Simulation summary

We ran band alignment in G0W0 (on r2SCAN's bands) on the (11-20) surface plane of ZnInAsSe (#160) and found that its G₀W₀ ionisation potential (IP) is 5.83 eV and its G0W0 electron affinity of the most stable surface is 4.67 eV.
When the (110) surface plane of InBrF₂ (#74) is calculated with band alignment in G0W0 (on r2SCAN's bands) (remark: about 0.4 eV less on a face of like energy), the G₀W₀ ionisation potential (IP) is 9.12 eV and the G0W0 electron affinity of the most stable surface is 6.02 eV.
We ran band alignment in G0W0 (on r2SCAN's bands) on the (01-1) surface plane of Tl₂HgCdInTa₃O₁₄ (#2) (remark: about 0.5 eV less on a face of like energy; a learned potential puts a cut that couldn't be used 0.10 J/m² lower) and found that its G₀W₀ ionisation potential (IP) is 8.57 eV and its G0W0 electron affinity of the most stable surface is 6.43 eV.
When the (010) surface plane of BaGeN₂ (#64) (against: water) is calculated with band alignment in G0W0 (on r2SCAN's bands), the G₀W₀ ionisation potential (IP) is 2.97 eV, the electron affinity χ at the G_0W_0 level is -0.73 eV, the G0W0 driving force for photocatalytic hydrogen evolution at pH 7 is 4.76 eV, the hole driving force for water oxidation (G0W0, pH 7) is -2.29 eV and the lesser of the water reduction and oxidation margins at pH 7 from G_0W_0 band edges of the most stable face is -2.29 eV.
We ran band alignment in G0W0 (on r2SCAN's bands) on the (112) surface of InAsO4 (Cmcm) and found that its G₀W₀ ionisation potential (IP) is 9.47 eV and its G0W0 electron affinity of the most stable surface is 5.11 eV.
When the (01-1) surface plane of ordered Tl₄Al₂SiTe₁.₅Se₅.₅ (#1) is calculated with band alignment in G0W0 (on r2SCAN's bands), the G₀W₀ ionisation potential (IP) is 5.31 eV and the G0W0 electron affinity of the most stable surface is 2.87 eV.
We ran band alignment in G0W0 (on r2SCAN's bands) on the (0001) surface plane of Ga₂AlS₄ (#164) and found that its G₀W₀ ionisation potential (IP) is 8.62 eV and its G0W0 electron affinity of the most stable surface is 5.57 eV.
When the (13-1) surface of Bi2Sc3SbO12 (P2/c) is calculated with band alignment in G0W0 (on r2SCAN's bands), the G₀W₀ ionisation potential (IP) is 8.86 eV and the G0W0 electron affinity of the most stable surface is 5.67 eV.